Relaxed structures from a DFT study of these cases:
- a 2-atom Ag cluster on bare RuO2(110)
- a single Ag adatom on bare RuO2(110)
- a 3-atom Ag cluster on bare RuO2(110)
- a 4-atom Ag cluster on bare RuO2(110)
- a 5-atom Ag cluster on bare RuO2(110)
- a 6-atom Ag cluster on bare RuO2(110)

They can include metastable forms and reference structures, such as a clean host or a free molecule. Learned potentials proposed many of the starting structures, and made any amorphous part.

A slab (Ag2O72Ru36, net moment 9.9 μB), relaxed in r2SCAN+rVV10 with the first 36 atoms held:
110
Lattice="11.253 0 0 -4.1649 10.4539 0 0 0 27.3" pbc="T T F"
O 0 0 2
O 8.684 1.742 2
O 6.114 3.484 2
O 3.544 5.227 2
O 0.975 6.969 2
O -1.595 8.711 2
O 2.367 0.725 3.229
Ru 4.342 0.871 3.229
Ru 9.968 0.871 3.229
O 6.316 1.017 3.229
O -0.202 2.467 3.229
Ru 1.772 2.613 3.229
Ru 7.399 2.613 3.229
O 3.747 2.759 3.229
O 8.481 4.21 3.229
Ru -0.797 4.356 3.229
Ru 4.829 4.356 3.229
O 1.177 4.502 3.229
O 5.912 5.952 3.229
Ru 2.259 6.098 3.229
Ru 7.886 6.098 3.229
O -1.393 6.244 3.229
O 3.342 7.694 3.229
Ru -0.31 7.84 3.229
Ru 5.316 7.84 3.229
O 7.291 7.986 3.229
O 0.772 9.437 3.229
Ru -2.88 9.582 3.229
Ru 2.747 9.582 3.229
O 4.721 9.728 3.229
O 0 0 4.457
O 8.684 1.742 4.457
O 6.114 3.484 4.457
O 3.544 5.227 4.457
O 0.975 6.969 4.457
O -1.595 8.711 4.457
O 4.342 0.871 5.103
O 1.774 2.612 5.103
O -0.797 4.356 5.1
O 7.886 6.098 5.101
O 5.317 7.84 5.1
O 2.745 9.584 5.103
Ru 5.615 0.008 6.339
Ru 3.069 1.734 6.339
Ru 0.488 3.484 6.321
Ru -2.082 5.227 6.325
Ru 6.601 6.969 6.325
Ru 4.031 8.712 6.322
Ru 0 0 6.412
O 1.976 0.144 6.384
O 6.708 1.598 6.383
Ru 8.684 1.742 6.413
O -0.595 1.887 6.377
O 4.142 3.338 6.383
Ru 6.115 3.486 6.42
O 8.089 3.631 6.38
O 1.571 5.081 6.377
Ru 3.544 5.227 6.413
O 5.519 5.373 6.38
O -0.999 6.823 6.38
Ru 0.975 6.969 6.413
O 2.949 7.114 6.377
O 7.683 8.566 6.38
Ru -1.596 8.71 6.42
O 0.377 8.858 6.384
O 5.114 10.309 6.377
O 4.342 0.871 7.594
O 1.774 2.613 7.555
O -0.798 4.356 7.564
O 7.886 6.098 7.566
O 5.317 7.84 7.564
O 2.746 9.583 7.556
O 11.25 -0.001 8.343
O 8.686 1.743 8.343
O 6.117 3.489 8.349
O 3.545 5.229 8.343
O 0.975 6.966 8.343
O -1.599 8.705 8.35
Ru 1.768 2.616 9.406
Ru -0.798 4.356 9.415
Ru 7.886 6.098 9.419
Ru 5.317 7.839 9.415
Ru 2.751 9.579 9.406
Ru 4.342 0.871 9.543
O 2.361 0.75 9.597
O 6.324 0.992 9.598
O -0.191 2.487 9.611
Ru 7.413 2.606 9.638
O 3.72 2.757 9.598
O 8.492 4.23 9.612
Ru 4.817 4.366 9.639
O 1.163 4.484 9.611
O 5.926 5.97 9.612
O -1.407 6.226 9.611
O 3.356 7.712 9.611
Ru -0.297 7.83 9.637
O 7.28 7.966 9.611
O 0.798 9.439 9.597
Ru -2.894 9.591 9.637
O 4.71 9.709 9.611
Ru 9.968 0.871 9.666
Ru 2.26 6.098 9.666
O 8.686 1.742 10.776
O 6.106 3.473 10.809
O 3.543 5.228 10.777
O 0.975 6.966 10.775
O -1.589 8.721 10.81
O 7.085 10.453 10.776
Ag 5.062 1.933 12.021
Ag -0.548 10.256 12.029

A slab (Ag2O72Ru36, net moment 6.8 μB), relaxed in RPBE with the first 36 atoms held:
110
Lattice="11.253 0 0 -4.1649 10.4539 0 0 0 27.3" pbc="T T F"
O 0 0 2
O 8.684 1.742 2
O 6.114 3.484 2
O 3.544 5.227 2
O 0.975 6.969 2
O -1.595 8.711 2
O 2.367 0.725 3.229
Ru 4.342 0.871 3.229
Ru 9.968 0.871 3.229
O 6.316 1.017 3.229
O -0.202 2.467 3.229
Ru 1.772 2.613 3.229
Ru 7.399 2.613 3.229
O 3.747 2.759 3.229
O 8.481 4.21 3.229
Ru -0.797 4.356 3.229
Ru 4.829 4.356 3.229
O 1.177 4.502 3.229
O 5.912 5.952 3.229
Ru 2.259 6.098 3.229
Ru 7.886 6.098 3.229
O -1.393 6.244 3.229
O 3.342 7.694 3.229
Ru -0.31 7.84 3.229
Ru 5.316 7.84 3.229
O 7.291 7.986 3.229
O 0.772 9.437 3.229
Ru -2.88 9.582 3.229
Ru 2.747 9.582 3.229
O 4.721 9.728 3.229
O 0 0 4.457
O 8.684 1.742 4.457
O 6.114 3.484 4.457
O 3.544 5.227 4.457
O 0.975 6.969 4.457
O -1.595 8.711 4.457
O 4.34 0.868 5.144
O 1.768 2.612 5.146
O -0.793 4.356 5.146
O 7.888 6.1 5.144
O 5.316 7.844 5.146
O 2.747 9.578 5.146
O 1.968 0.14 6.445
O 6.712 1.599 6.435
Ru 3.055 1.741 6.387
O 4.141 3.342 6.435
Ru 0.488 3.484 6.393
O 8.087 3.626 6.436
Ru -2.08 5.228 6.387
O 5.516 5.37 6.435
O -0.994 6.829 6.445
Ru 6.601 6.972 6.387
O 7.687 8.573 6.444
Ru 4.031 8.711 6.393
O 0.376 8.849 6.445
Ru 1.462 10.451 6.387
Ru 11.251 0.001 6.48
Ru 8.679 1.745 6.487
O -0.604 1.883 6.451
Ru 6.114 3.484 6.456
O 1.579 5.086 6.451
Ru 3.549 5.224 6.487
Ru 0.977 6.967 6.48
O 2.948 7.105 6.452
Ru -1.595 8.711 6.479
O 5.115 10.318 6.452
O 4.339 0.867 7.647
O 7.888 6.101 7.647
O 1.775 2.613 7.655
O -0.799 4.356 7.654
O 5.317 7.838 7.654
O 2.746 9.585 7.655
O 11.246 0.003 8.448
O 6.113 3.483 8.408
O 0.981 6.963 8.448
O -1.596 8.71 8.443
O 8.677 1.746 8.458
O 3.551 5.222 8.458
Ru 4.338 0.866 9.536
Ru 7.888 6.1 9.536
Ru 1.776 2.611 9.553
Ru -0.803 4.355 9.551
Ru 5.319 7.835 9.552
Ru 2.743 9.585 9.553
O 2.38 0.746 9.73
O 6.29 1.006 9.72
O -0.188 2.493 9.721
O 3.747 2.73 9.72
O 8.481 4.237 9.718
O 1.161 4.473 9.723
O 5.937 5.961 9.719
O -1.407 6.221 9.73
O 3.361 7.717 9.721
O 7.275 7.965 9.731
O 0.787 9.455 9.73
O 4.701 9.703 9.723
Ru 9.953 0.879 9.778
Ru 7.339 2.652 9.796
Ru 4.887 4.314 9.796
Ru 2.273 6.087 9.777
Ru -0.312 7.839 9.807
Ru -2.88 9.581 9.807
O 11.251 0 10.907
O 8.651 1.763 10.864
O 3.576 5.204 10.864
O 0.975 6.967 10.907
O -1.596 8.71 10.94
O 6.12 3.493 11.13
Ag 5.932 3.207 13.323
Ag 5.634 2.709 15.897

A slab (Ag3O72Ru36, net moment 2.3 μB), relaxed in PBEsol with the first 36 atoms held:
111
Lattice="11.253 0 0 -4.1649 10.4539 0 0 0 27.3" pbc="T T F"
O 0 0 2
O 8.684 1.742 2
O 6.114 3.484 2
O 3.544 5.227 2
O 0.975 6.969 2
O -1.595 8.711 2
O 2.367 0.725 3.229
Ru 4.342 0.871 3.229
Ru 9.968 0.871 3.229
O 6.316 1.017 3.229
O -0.202 2.467 3.229
Ru 1.772 2.613 3.229
Ru 7.399 2.613 3.229
O 3.747 2.759 3.229
O 8.481 4.21 3.229
Ru -0.797 4.356 3.229
Ru 4.829 4.356 3.229
O 1.177 4.502 3.229
O 5.912 5.952 3.229
Ru 2.259 6.098 3.229
Ru 7.886 6.098 3.229
O -1.393 6.244 3.229
O 3.342 7.694 3.229
Ru -0.31 7.84 3.229
Ru 5.316 7.84 3.229
O 7.291 7.986 3.229
O 0.772 9.437 3.229
Ru -2.88 9.582 3.229
Ru 2.747 9.582 3.229
O 4.721 9.728 3.229
O 0 0 4.457
O 8.684 1.742 4.457
O 6.114 3.484 4.457
O 3.544 5.227 4.457
O 0.975 6.969 4.457
O -1.595 8.711 4.457
O 4.338 0.877 5.107
O 1.772 2.615 5.111
O -0.796 4.356 5.11
O 7.887 6.093 5.11
O 5.319 7.837 5.109
O 2.743 9.578 5.108
Ru 5.623 0.001 6.31
Ru 3.056 1.745 6.318
Ru 0.487 3.485 6.321
Ru -2.08 5.225 6.317
Ru 6.599 6.967 6.32
Ru 4.034 8.707 6.314
O 1.972 0.136 6.375
O 6.718 1.603 6.372
Ru 8.686 1.741 6.4
O -0.599 1.877 6.375
O 4.146 3.348 6.375
Ru 6.117 3.481 6.394
O 8.085 3.62 6.371
O 1.572 5.091 6.374
Ru 3.541 5.227 6.403
O 5.51 5.362 6.384
O -0.999 6.834 6.375
Ru 0.969 6.972 6.39
O 2.942 7.105 6.376
O 7.69 8.571 6.374
Ru -1.598 8.712 6.41
O 0.368 8.851 6.376
O 5.121 10.315 6.374
Ru -4.161 10.45 6.389
O 4.338 0.872 7.535
O 1.773 2.62 7.54
O -0.797 4.352 7.542
O 7.892 6.099 7.533
O 5.332 7.834 7.534
O 2.735 9.592 7.508
O 8.679 1.762 8.326
O 6.13 3.466 8.317
O 3.541 5.203 8.334
O 0.948 6.978 8.313
O -1.606 8.71 8.349
O -4.15 10.447 8.312
Ru 4.329 0.874 9.403
Ru 1.769 2.619 9.404
Ru -0.794 4.351 9.407
Ru 7.899 6.096 9.4
O 3.338 7.701 9.402
Ru 5.307 7.835 9.438
Ru 2.748 9.591 9.391
O 4.704 9.724 9.438
O 3.728 2.739 9.549
O 5.94 5.958 9.537
O 0.788 9.472 9.544
O 2.362 0.755 9.575
Ru 9.994 0.854 9.584
O 6.288 0.99 9.568
O -0.179 2.478 9.567
Ru 7.396 2.608 9.617
O 8.502 4.235 9.564
Ru 4.838 4.339 9.579
O 1.158 4.497 9.576
Ru 2.234 6.118 9.571
O -1.388 6.216 9.582
Ru -0.283 7.843 9.627
O 7.274 7.951 9.564
Ru -2.918 9.586 9.633
O 8.688 1.715 10.661
O 6.121 3.488 10.715
O 3.566 5.259 10.729
O -1.591 8.723 10.653
O 1.093 7.128 10.853
O 6.986 10.351 10.872
Ag 2.678 8.36 11.917
Ag 5.341 9.205 11.935
Ag 4.721 6.653 11.968

A slab (Ag3O72Ru36, net moment 2.4 μB), relaxed in PBEsol with the first 36 atoms held:
111
Lattice="11.253 0 0 -4.1649 10.4539 0 0 0 27.3" pbc="T T F"
O 0 0 2
O 8.684 1.742 2
O 6.114 3.484 2
O 3.544 5.227 2
O 0.975 6.969 2
O -1.595 8.711 2
O 2.367 0.725 3.229
Ru 4.342 0.871 3.229
Ru 9.968 0.871 3.229
O 6.316 1.017 3.229
O -0.202 2.467 3.229
Ru 1.772 2.613 3.229
Ru 7.399 2.613 3.229
O 3.747 2.759 3.229
O 8.481 4.21 3.229
Ru -0.797 4.356 3.229
Ru 4.829 4.356 3.229
O 1.177 4.502 3.229
O 5.912 5.952 3.229
Ru 2.259 6.098 3.229
Ru 7.886 6.098 3.229
O -1.393 6.244 3.229
O 3.342 7.694 3.229
Ru -0.31 7.84 3.229
Ru 5.316 7.84 3.229
O 7.291 7.986 3.229
O 0.772 9.437 3.229
Ru -2.88 9.582 3.229
Ru 2.747 9.582 3.229
O 4.721 9.728 3.229
O 0 0 4.457
O 8.684 1.742 4.457
O 6.114 3.484 4.457
O 3.544 5.227 4.457
O 0.975 6.969 4.457
O -1.595 8.711 4.457
O 4.343 0.87 5.109
O 1.773 2.613 5.108
O -0.798 4.356 5.109
O 7.882 6.099 5.112
O 5.316 7.84 5.115
O 2.751 9.581 5.112
Ru 5.627 -0.001 6.315
Ru 3.059 1.741 6.315
Ru 0.486 3.485 6.314
Ru -2.082 5.226 6.314
Ru 6.596 6.973 6.326
Ru 4.037 8.708 6.327
Ru 0.001 0 6.388
O 1.97 0.137 6.367
O 6.716 1.605 6.372
Ru 8.684 1.74 6.4
O -0.602 1.881 6.367
O 4.146 3.346 6.367
Ru 6.114 3.485 6.399
O 8.082 3.62 6.373
O 1.575 5.09 6.366
Ru 3.544 5.227 6.388
O 5.513 5.365 6.373
O -0.993 6.833 6.373
Ru 0.976 6.969 6.4
O 2.944 7.106 6.373
O 7.688 8.574 6.373
Ru -1.596 8.711 6.399
O 0.373 8.847 6.373
O 5.121 10.315 6.372
O 4.341 0.873 7.536
O 1.772 2.613 7.527
O -0.795 4.354 7.536
O 7.887 6.096 7.526
O 2.747 9.582 7.528
O 5.316 7.841 7.563
O 0.003 0.004 8.306
O 8.679 1.753 8.328
O 6.12 3.473 8.327
O 3.542 5.223 8.306
O 0.963 6.969 8.328
O -1.582 8.711 8.327
Ru 4.333 0.876 9.407
Ru 1.773 2.613 9.386
Ru -0.787 4.348 9.406
Ru 7.889 6.095 9.386
Ru 2.746 9.583 9.389
O 8.505 4.236 9.549
O 5.933 5.963 9.537
O -1.408 6.211 9.55
O 3.348 7.717 9.545
Ru 5.318 7.839 9.479
O 7.289 7.962 9.537
O 4.702 9.715 9.546
O 2.369 0.752 9.553
Ru 9.991 0.856 9.601
O 6.293 0.989 9.55
O -0.177 2.478 9.554
Ru 7.399 2.613 9.602
O 3.723 2.748 9.552
Ru 4.806 4.368 9.599
O 1.176 4.475 9.555
Ru 2.282 6.082 9.601
Ru -0.31 7.84 9.602
O 0.79 9.468 9.551
Ru -2.9 9.599 9.599
O 8.697 1.741 10.662
O 6.099 3.483 10.664
O 0.98 6.957 10.662
O -1.601 8.724 10.664
O 3.588 5.292 10.871
O 7.044 10.388 10.87
Ag 4.616 6.706 12.043
Ag 6.111 8.91 12.042
Ag 5.535 7.692 14.269

A slab (Ag3O72Ru36, net moment 2.8 μB), relaxed in PBEsol with the first 36 atoms held:
111
Lattice="11.253 0 0 -4.1649 10.4539 0 0 0 27.3" pbc="T T F"
O 0 0 2
O 8.684 1.742 2
O 6.114 3.484 2
O 3.544 5.227 2
O 0.975 6.969 2
O -1.595 8.711 2
O 2.367 0.725 3.229
Ru 4.342 0.871 3.229
Ru 9.968 0.871 3.229
O 6.316 1.017 3.229
O -0.202 2.467 3.229
Ru 1.772 2.613 3.229
Ru 7.399 2.613 3.229
O 3.747 2.759 3.229
O 8.481 4.21 3.229
Ru -0.797 4.356 3.229
Ru 4.829 4.356 3.229
O 1.177 4.502 3.229
O 5.912 5.952 3.229
Ru 2.259 6.098 3.229
Ru 7.886 6.098 3.229
O -1.393 6.244 3.229
O 3.342 7.694 3.229
Ru -0.31 7.84 3.229
Ru 5.316 7.84 3.229
O 7.291 7.986 3.229
O 0.772 9.437 3.229
Ru -2.88 9.582 3.229
Ru 2.747 9.582 3.229
O 4.721 9.728 3.229
O 0 0 4.457
O 8.684 1.742 4.457
O 6.114 3.484 4.457
O 3.544 5.227 4.457
O 0.975 6.969 4.457
O -1.595 8.711 4.457
O 4.338 0.877 5.107
O 1.772 2.614 5.11
O -0.797 4.355 5.11
O 7.887 6.092 5.11
O 5.319 7.837 5.109
O 2.743 9.579 5.108
Ru 5.623 0.001 6.31
Ru 3.056 1.745 6.317
Ru 0.487 3.485 6.319
Ru -2.08 5.225 6.316
Ru 6.599 6.967 6.318
Ru 4.035 8.707 6.312
O 1.972 0.136 6.373
O 6.719 1.603 6.369
Ru 8.687 1.741 6.401
O -0.599 1.877 6.372
O 4.146 3.349 6.374
Ru 6.117 3.482 6.396
O 8.085 3.619 6.37
O 1.572 5.092 6.372
Ru 3.541 5.227 6.405
O 5.509 5.362 6.38
O -0.999 6.834 6.373
Ru 0.969 6.973 6.391
O 2.942 7.105 6.373
O 7.69 8.571 6.369
Ru -1.597 8.712 6.412
O 0.368 8.852 6.372
O 5.122 10.314 6.371
Ru -4.16 10.45 6.39
O 4.338 0.872 7.533
O 1.774 2.621 7.538
O -0.797 4.351 7.54
O 7.892 6.099 7.532
O 5.331 7.835 7.532
O 2.735 9.591 7.506
O 8.682 1.762 8.327
O 6.129 3.466 8.318
O 3.539 5.202 8.336
O 0.947 6.98 8.311
O -4.149 10.447 8.311
O -1.606 8.71 8.351
Ru 4.33 0.874 9.401
Ru 1.769 2.62 9.402
Ru -0.794 4.35 9.406
Ru 7.899 6.097 9.4
O 3.338 7.701 9.401
Ru 5.308 7.836 9.436
Ru 2.748 9.591 9.389
O 4.705 9.724 9.437
O 3.729 2.738 9.544
O 5.941 5.958 9.535
O 0.788 9.472 9.542
O 2.363 0.755 9.572
Ru 9.996 0.853 9.583
O 6.288 0.991 9.565
O -0.18 2.477 9.562
Ru 7.398 2.607 9.617
O 8.502 4.236 9.561
Ru 4.837 4.34 9.58
O 1.158 4.498 9.57
Ru 2.231 6.12 9.57
O -1.389 6.215 9.579
Ru -0.281 7.842 9.628
O 7.275 7.951 9.563
Ru -2.918 9.588 9.634
O -1.59 8.724 10.648
O 8.692 1.718 10.658
O 6.122 3.489 10.711
O 3.564 5.259 10.725
O 1.093 7.129 10.856
O 6.986 10.35 10.874
Ag 2.676 8.364 11.918
Ag 5.34 9.206 11.934
Ag 4.715 6.655 11.965

A slab (Ag3O72Ru36, net moment 3.5 μB), relaxed in PBEsol with the first 36 atoms held:
111
Lattice="11.253 0 0 -4.1649 10.4539 0 0 0 27.3" pbc="T T F"
O 0 0 2
O 8.684 1.742 2
O 6.114 3.484 2
O 3.544 5.227 2
O 0.975 6.969 2
O -1.595 8.711 2
O 2.367 0.725 3.229
Ru 4.342 0.871 3.229
Ru 9.968 0.871 3.229
O 6.316 1.017 3.229
O -0.202 2.467 3.229
Ru 1.772 2.613 3.229
Ru 7.399 2.613 3.229
O 3.747 2.759 3.229
O 8.481 4.21 3.229
Ru -0.797 4.356 3.229
Ru 4.829 4.356 3.229
O 1.177 4.502 3.229
O 5.912 5.952 3.229
Ru 2.259 6.098 3.229
Ru 7.886 6.098 3.229
O -1.393 6.244 3.229
O 3.342 7.694 3.229
Ru -0.31 7.84 3.229
Ru 5.316 7.84 3.229
O 7.291 7.986 3.229
O 0.772 9.437 3.229
Ru -2.88 9.582 3.229
Ru 2.747 9.582 3.229
O 4.721 9.728 3.229
O 0 0 4.457
O 8.684 1.742 4.457
O 6.114 3.484 4.457
O 3.544 5.227 4.457
O 0.975 6.969 4.457
O -1.595 8.711 4.457
O 4.34 0.872 5.109
O 1.77 2.615 5.111
O -0.797 4.356 5.114
O 7.888 6.096 5.111
O 5.319 7.839 5.109
O 2.747 9.582 5.107
Ru 5.625 0.001 6.313
Ru 3.057 1.742 6.316
Ru 0.483 3.488 6.325
Ru -2.078 5.224 6.325
Ru 6.601 6.969 6.316
Ru 4.034 8.71 6.313
Ru -0.001 0.001 6.403
O 1.967 0.136 6.378
O 6.713 1.605 6.369
Ru 8.684 1.742 6.388
O -0.601 1.88 6.373
O 4.146 3.349 6.378
Ru 6.115 3.484 6.403
O 8.083 3.622 6.374
O 1.575 5.089 6.373
Ru 3.543 5.227 6.403
O 5.512 5.362 6.378
O -0.994 6.831 6.374
Ru 0.975 6.969 6.388
O 2.945 7.106 6.369
O 7.691 8.575 6.378
Ru -1.594 8.71 6.403
O 0.373 8.85 6.369
O 5.121 10.315 6.369
O 4.344 0.869 7.536
O 1.772 2.613 7.526
O 7.886 6.098 7.526
O 5.314 7.842 7.536
O 2.747 9.582 7.524
O -0.798 4.356 7.561
O 8.683 1.741 8.301
O 6.103 3.486 8.329
O 3.555 5.225 8.329
O 0.976 6.97 8.301
O -1.601 8.72 8.329
O -4.159 10.444 8.329
Ru 4.352 0.864 9.408
Ru 1.774 2.612 9.387
Ru 7.885 6.098 9.387
Ru 5.307 7.847 9.408
Ru 2.747 9.582 9.383
O -0.183 2.479 9.538
O 8.486 4.232 9.538
Ru -0.797 4.355 9.475
O 1.173 4.479 9.537
O -1.411 6.231 9.538
O 2.392 0.753 9.552
Ru 9.94 0.888 9.6
O 6.316 0.989 9.552
Ru 7.426 2.593 9.601
O 3.73 2.727 9.552
Ru 4.829 4.356 9.603
O 5.929 5.984 9.552
Ru 2.233 6.118 9.6
O 3.343 7.721 9.552
Ru -0.281 7.822 9.601
O 7.267 7.958 9.552
O 0.798 9.447 9.552
Ru -2.88 9.582 9.603
O 4.696 9.717 9.552
O 11.236 0.001 10.66
O 6.121 3.468 10.658
O 3.537 5.242 10.66
O -1.577 8.71 10.658
O 8.728 1.807 10.885
O 0.93 6.903 10.886
Ag 9.711 3.249 12.057
Ag -0.046 5.457 12.057
Ag -0.76 4.33 14.289

A slab (Ag3O72Ru36, net moment 9.8 μB), relaxed in r2SCAN+rVV10 with the first 36 atoms held:
111
Lattice="11.253 0 0 -4.1649 10.4539 0 0 0 27.3" pbc="T T F"
O 0 0 2
O 8.684 1.742 2
O 6.114 3.484 2
O 3.544 5.227 2
O 0.975 6.969 2
O -1.595 8.711 2
O 2.367 0.725 3.229
Ru 4.342 0.871 3.229
Ru 9.968 0.871 3.229
O 6.316 1.017 3.229
O -0.202 2.467 3.229
Ru 1.772 2.613 3.229
Ru 7.399 2.613 3.229
O 3.747 2.759 3.229
O 8.481 4.21 3.229
Ru -0.797 4.356 3.229
Ru 4.829 4.356 3.229
O 1.177 4.502 3.229
O 5.912 5.952 3.229
Ru 2.259 6.098 3.229
Ru 7.886 6.098 3.229
O -1.393 6.244 3.229
O 3.342 7.694 3.229
Ru -0.31 7.84 3.229
Ru 5.316 7.84 3.229
O 7.291 7.986 3.229
O 0.772 9.437 3.229
Ru -2.88 9.582 3.229
Ru 2.747 9.582 3.229
O 4.721 9.728 3.229
O 0 0 4.457
O 8.684 1.742 4.457
O 6.114 3.484 4.457
O 3.544 5.227 4.457
O 0.975 6.969 4.457
O -1.595 8.711 4.457
O 4.335 0.874 5.098
O 1.77 2.615 5.103
O -0.796 4.355 5.103
O 7.89 6.096 5.102
O 5.321 7.839 5.102
O 2.745 9.582 5.101
Ru 5.623 0.001 6.319
Ru 3.055 1.744 6.327
Ru 0.487 3.485 6.333
Ru -2.079 5.226 6.326
Ru 6.601 6.971 6.33
Ru 4.036 8.706 6.329
O 1.977 0.145 6.379
O 6.707 1.596 6.371
Ru 8.68 1.744 6.413
O -0.596 1.887 6.394
O 4.141 3.336 6.375
Ru 6.115 3.484 6.408
O 8.088 3.633 6.374
O 1.569 5.081 6.391
Ru 3.546 5.224 6.417
O 5.52 5.372 6.378
O -1.002 6.824 6.38
Ru 0.97 6.97 6.42
O 2.949 7.112 6.389
O 7.686 8.565 6.377
Ru -1.595 8.712 6.414
O 0.376 8.858 6.378
O 5.115 10.309 6.389
Ru -4.16 10.451 6.422
O 2.731 9.588 7.536
O 4.339 0.872 7.567
O 1.773 2.614 7.574
O -0.797 4.357 7.575
O 7.889 6.098 7.569
O 5.336 7.834 7.562
O 8.665 1.778 8.342
O 6.118 3.484 8.34
O 3.56 5.19 8.346
O 0.936 6.98 8.354
O -1.598 8.713 8.358
O -4.128 10.445 8.354
Ru 4.331 0.877 9.42
Ru 1.768 2.618 9.428
Ru -0.794 4.359 9.428
Ru 7.9 6.095 9.422
O 3.342 7.699 9.425
Ru 2.741 9.599 9.401
Ru 5.315 7.84 9.455
O 4.701 9.738 9.454
O 2.369 0.747 9.643
Ru 9.961 0.881 9.586
O 6.294 1.006 9.624
O -0.193 2.481 9.616
O 3.729 2.738 9.622
O 8.499 4.228 9.64
O 1.173 4.504 9.628
O 5.941 5.958 9.625
Ru 2.264 6.106 9.575
O 7.291 7.952 9.632
O 0.776 9.472 9.628
Ru 7.389 2.617 9.681
Ru 4.847 4.332 9.66
O -1.393 6.228 9.655
Ru -0.31 7.861 9.697
Ru -2.875 9.561 9.683
O 8.652 1.72 10.766
O 6.109 3.489 10.818
O 3.602 5.221 10.815
O 1.037 7.102 10.846
O -1.582 8.718 10.831
O 7.027 10.375 10.809
Ag 4.736 6.709 12.022
Ag 2.626 8.348 11.959
Ag 5.262 9.303 11.953

A slab (Ag3O72Ru36, net moment 4.4 μB), relaxed in RPBE with the first 36 atoms held:
111
Lattice="11.253 0 0 -4.1649 10.4539 0 0 0 27.3" pbc="T T F"
O 0 0 2
O 8.684 1.742 2
O 6.114 3.484 2
O 3.544 5.227 2
O 0.975 6.969 2
O -1.595 8.711 2
O 2.367 0.725 3.229
Ru 4.342 0.871 3.229
Ru 9.968 0.871 3.229
O 6.316 1.017 3.229
O -0.202 2.467 3.229
Ru 1.772 2.613 3.229
Ru 7.399 2.613 3.229
O 3.747 2.759 3.229
O 8.481 4.21 3.229
Ru -0.797 4.356 3.229
Ru 4.829 4.356 3.229
O 1.177 4.502 3.229
O 5.912 5.952 3.229
Ru 2.259 6.098 3.229
Ru 7.886 6.098 3.229
O -1.393 6.244 3.229
O 3.342 7.694 3.229
Ru -0.31 7.84 3.229
Ru 5.316 7.84 3.229
O 7.291 7.986 3.229
O 0.772 9.437 3.229
Ru -2.88 9.582 3.229
Ru 2.747 9.582 3.229
O 4.721 9.728 3.229
O 0 0 4.457
O 8.684 1.742 4.457
O 6.114 3.484 4.457
O 3.544 5.227 4.457
O 0.975 6.969 4.457
O -1.595 8.711 4.457
O 4.341 0.877 5.144
O 1.772 2.613 5.147
O -0.797 4.356 5.146
O 7.884 6.093 5.148
O 5.32 7.838 5.147
O 2.744 9.578 5.146
Ru 5.625 0.002 6.386
O 1.975 0.139 6.446
O 6.717 1.599 6.44
Ru 3.057 1.745 6.393
O -0.597 1.881 6.444
O 4.144 3.347 6.447
Ru 0.487 3.484 6.393
O 8.088 3.623 6.441
O 1.571 5.088 6.441
Ru -2.081 5.226 6.39
O -1.002 6.831 6.442
Ru 6.599 6.968 6.399
O 2.946 7.108 6.444
O 7.689 8.568 6.444
Ru 4.036 8.707 6.391
O 0.37 8.857 6.441
O 5.119 10.312 6.443
Ru 8.686 1.741 6.484
Ru 6.118 3.482 6.466
Ru 3.54 5.227 6.489
O 5.51 5.366 6.453
Ru 0.97 6.973 6.457
Ru -1.596 8.711 6.498
Ru -4.162 10.451 6.461
O 2.742 9.591 7.633
O 4.337 0.87 7.655
O 1.775 2.623 7.659
O -0.798 4.351 7.66
O 7.893 6.1 7.655
O 5.326 7.833 7.66
O 6.126 3.472 8.432
O 0.952 6.978 8.417
O -4.152 10.448 8.426
O 8.681 1.759 8.454
O 3.535 5.211 8.464
O -1.6 8.708 8.477
Ru 2.748 9.593 9.541
Ru 4.329 0.872 9.554
Ru 1.77 2.624 9.553
Ru -0.794 4.348 9.555
Ru 7.902 6.1 9.553
O 3.335 7.711 9.611
Ru 5.31 7.835 9.595
O 4.712 9.719 9.636
O 2.361 0.756 9.742
O 6.288 0.996 9.743
O -0.178 2.471 9.738
O 3.733 2.741 9.716
O 8.499 4.235 9.74
Ru 4.845 4.342 9.749
O 5.942 5.957 9.707
O 7.278 7.958 9.735
O 0.79 9.464 9.718
Ru 10.008 0.84 9.761
Ru 7.388 2.617 9.806
O 1.153 4.503 9.752
Ru 2.21 6.143 9.758
O -1.383 6.214 9.755
Ru -0.261 7.825 9.812
Ru -2.918 9.595 9.806
O 8.689 1.725 10.862
O 3.554 5.254 10.91
O -1.582 8.717 10.856
O 6.119 3.488 10.964
O 1.063 7.096 11.123
O 7.01 10.375 11.104
Ag 2.629 8.403 12.349
Ag 4.695 6.592 12.39
Ag 5.405 9.196 12.36
